Simulation summary

| Crystal | Symmetry | Case | Method | Calculated band gap [eV] |
|---|---|---|---|---|
| CuIn2PSe2 | I-4m2 | at 4 GPa | evGW0@r2SCAN | 0.38 |